| Formula | Space group | Method | Formation energy per S atom by the RPA [eV] |
|---|---|---|---|
| SnS4 | P1 | derived from the RPA on formation and cohesion (on PBEsol's orbitals) | -0.35 |
| InCuGeS4 | I-4 | derived from the RPA on formation and cohesion (on PBEsol's orbitals) | -0.93 |